First-principles data

Crystal & Space group & Case & Method & Result \\
\hline
wolframite indium orthoniobate & - & neutral vacancy on the Nb sublattice & r2SCAN & total magnetic moment difference (cell with one vacancy minus perfect cell) 1 Bohr magnetons \\
SrCaAuN & Cmcm & - & r2SCAN & V/N 21.6 Å³ per atom \\
Pb5ZrTi4O15 & Cmm2 & - & r²SCAN+U & V/N 13.4 Å³ per atom \\
stannite Ag2CdGeSe4 & I-42m & - & r²SCAN+rVV10 & shear modulus 12 GPa; Young's modulus 34 GPa \\